Simulation summary

Within DFT (LDA), BaAuInGa₂ (#44) is found to have a calculated E_gap of 0.00 eV. sulfurous anhydride (#41) was studied in PBE0-1/3, where its calculated minimum vertical band gap equals 6.735 eV. Within DFT (PBEsol), In₃Al₃Sb₂As₄ (#156) (biaxially strained by -3% in the (112̄0) plane) is found to have a mean atomic volume of 26.5 Å^3/atom. Within PBEsol+DMFT, HfRhNiSn (F-43m) is found to have a largest long-lived d-shell local moment in the paramagnetic state of 0.102 Bohr magnetons, a largest instantaneous d-shell moment m_inst of 1.165 Bohr magnetons and a quasiparticle mass enhancement factor m*/mb of 1.212.